DFT results

zinc-blende carborundum, chromium substitutional on carbon (Cr_C), net charge +1, 3 unpaired e⁻, Cr relaxes off-site to a V-Cr_i-like complex, 1E20 defects/cc, no scattering by free electrons or holes, 300 K, single-mode relaxation time approximation
functional: PBEsol (partly with r2SCAN force constants) + T-matrix and Boltzmann transport
remark: the same calculation in r2SCAN missed its lab check on dopants that give free carriers; the defect's scattering is probably a little low; leaves out scattering by the defect's spin or reorientation; may not be converged in the phonon mesh
phonon frequency at 50% thermal conductivity accumulation: 2.0 THz
phonon mean free path at 50% cumulative thermal conductivity: 930 nm

zinc-blende GeSi (F-43m), interstitial H, ordered model, charge -1, no free-carrier scattering, 1e20 defects/cm³, 300 K, relaxation-time approximation
functional: HSE06 (partly with r2SCAN force constants) + T-matrix and Boltzmann transport
remark: the same calculation in r2SCAN missed its lab check on dopants that give free carriers; from a small supercell, whose images affect the defect strongly; the real, disordered material conducts heat much less well
phonon frequency at 50% thermal conductivity accumulation: 1.8 THz
phonon mean free path at 50% cumulative thermal conductivity: 870 nm

α-Al2O3 (R-3c), F on O's site, charge +1, no free-carrier scattering, 1e20 defects/cm³, 300 K, relaxation-time approximation
functional: r2SCAN + T-matrix and Boltzmann transport
remark: this method missed its lab check on dopants that give free carriers; the defect's scattering is probably a little low
phonon frequency at 50% thermal conductivity accumulation: 4.7 THz
phonon mean free path at 50% cumulative thermal conductivity: 57 nm

monoclinic gallium sesquioxide, iron in an interstitial position (Fe_i), RTA at 300 K, q = +1, S = 3/2, n_def = 1×10²⁰ cm⁻³, without phonon–carrier scattering
functional: HSE06 (partly with r2SCAN force constants) + T-matrix and Boltzmann transport
remark: the same calculation in r2SCAN missed its lab check on dopants that give free carriers; the defect's scattering is probably a little low; leaves out scattering by the defect's spin or reorientation; rough, as an atom is too loosely held to be harmonic
phonon frequency at 50% thermal conductivity accumulation: 2.2 THz
phonon mean free path at 50% cumulative thermal conductivity: 50 nm